Simulation summary

Compound  Symmetry  Case  experiment  Method  Remark  Calculated band gap [eV]
ordered Ga$_{0.5}$Al$_{0.5}$Bi  P$\bar{4}$m2  -2% axial strain in the [001] direction  -  HSE  doubtful: the k-points may have missed a band edge, or a crossing of bands  0.17
iodine trifluoride  Cmc2$_1$  -  -  rev-vdW-DF2  -  1.75
InSe  R3m  +1.5% biaxial strain in the (0001) plane  unstrained InSe (γ, R3m): band gap 1.26 eV (single crystal, 300 K, direct)  PBE+D3(BJ)  doubtful: the gap is so narrow that the bands may be crossed or inverted  0.09
ordered Hf$_{0.75}$Ti$_{0.25}$N  Pm$\bar{3}$m  -1.5% equibiaxial strain in (001)  -  r²SCAN  -  0.00
W4S5Se3  Pm  +2% biaxial strain in the (001) plane  -  GW (G0W0 from PBE)  -  1.10
ordered InSe$_{0.5}$S$_{0.5}$  P$\bar{3}$m1  -4.5% equibiaxial strain in (0001)  -  GW (G0W0 from PBE)  -  2.04
Ba4Cu2O3Se3  Cm  -  -  r²SCAN+D4  -  0.37
TaPdGe  P4/nmm  on the lattice of VPdGe  -  vdW-DF-cx  -  0.00